First-principles data

formula	symmetry	case	functional	remark	result
GaP	-	Hf_Ga center, charge -1, spin 1, about C3v symmetry, nucleus: P with 3 Ga at 2.34 Å and 1 Hf at 2.48 Å, 2.48 Å from the atom with the most spin, mean of 3 alike	HSE06	-	net unpaired spin inside the atomic Voronoi polyhedron 0.077 electrons; s contribution to the site's PAW-sphere spin magnetisation -0.005 electrons; Np↑ − Np↓ in the atom's PAW sphere -0.022 electrons; d contribution to the site's PAW-sphere spin magnetisation 0.020 electrons
HfZrO4	Pc, monoclinic	Ga_Hf-W_Hf associate, polar orthorhombic phase, Hf and Zr in alternate (001) planes, charge -1, spin 1, about C1 symmetry, nucleus: Zr with 7 O at 2.02 to 2.31 Å, 3.41 Å from the atom with the most spin	HSE06	-	net unpaired spin inside the atomic Voronoi polyhedron 0.005 electrons; s contribution to the site's PAW-sphere spin magnetisation 0.002 electrons; d contribution to the site's PAW-sphere spin magnetisation 0.004 electrons
4H-SiC	-	B_Si-Be_Si associate, 4H polytype, charge 0, spin 1/2, on the hexagonal site of Si and the hexagonal site of Si, about C1 symmetry, nucleus: Si with 4 C at 1.87 to 1.90 Å, 1.87 Å from the atom with the most spin	PBEsol on HSE06 geometries	the cell is far too small for this state	net unpaired spin inside the atomic Voronoi polyhedron 0.002 electrons
A-La2O3	-	Zn_La center, charge -2, spin 1/2, about Cs symmetry, nucleus: La with 7 O at 2.34 to 2.76 Å, 6.16 Å from the atom with the most spin	HSE06	this charge is never the stable one	net unpaired spin inside the atomic Voronoi polyhedron 0.003 electrons; d contribution to the site's PAW-sphere spin magnetisation 0.001 electrons; atomic f spin population ρf (PAW sphere) 0.001 electrons
zinc-blende SiGe	F-43m	Zn on Si's site, an ordered alloy, charge -1, spin 1/2, about Cs symmetry, nucleus: Ge with 3 Si at 2.38 to 2.39 Å and 1 Zn at 2.50 Å, with the most spin	PBEsol on HSE06 geometries	probably depends on the cell's size	net unpaired spin inside the atomic Voronoi polyhedron 0.130 electrons
GaAs	-	Ga_As-O_As associate, charge 0, spin 1/2, about C1 symmetry, nucleus: Ga with 4 Ga at 2.37 to 2.50 Å, part of the defect and with the most spin	HSE06	-	net unpaired spin inside the atomic Voronoi polyhedron 0.245 electrons; s contribution to the site's PAW-sphere spin magnetisation 0.001 electrons; Np↑ − Np↓ in the atom's PAW sphere 0.203 electrons; d contribution to the site's PAW-sphere spin magnetisation 0.014 electrons
GaN	-	Sc_Ga-N_i associate, charge +2, spin 1/2, about Cs symmetry, nucleus: Ga with 4 N at 1.91 to 2.01 Å, 4.54 Å from the atom with the most spin, mean of 2 alike	HSE06	-	net unpaired spin inside the atomic Voronoi polyhedron 0.002 electrons; Np↑ − Np↓ in the atom's PAW sphere 0.001 electrons; d contribution to the site's PAW-sphere spin magnetisation 0.001 electrons
AlN	-	O_N-Y_Al associate, charge 0, spin 1/2, about C1 symmetry, nucleus: Y with 4 N at 2.14 to 2.92 Å and 1 O at 2.22 Å, part of the defect, 2.99 Å from the atom with the most spin	HSE06	this charge is never the stable one	net unpaired spin inside the atomic Voronoi polyhedron 0.230 electrons; s contribution to the site's PAW-sphere spin magnetisation 0.016 electrons; Np↑ − Np↓ in the atom's PAW sphere 0.083 electrons; d contribution to the site's PAW-sphere spin magnetisation 0.138 electrons; atomic f spin population ρf (PAW sphere) 0.012 electrons